DFT results

crystal & system & method & remark & smallest bond length between Cl of the adsorbate and Al of the surface [Å] & max. Al-Cl bond length (adsorbate) [Å] \\
\hline
AlCl3 on the Al-terminated (110) surface of Al3Ta precovered with 8.6 F/nm² & 1.4 nm² cell & rev-vdW-DF2 & the surface itself rearranges & 2.52 & 2.23 \\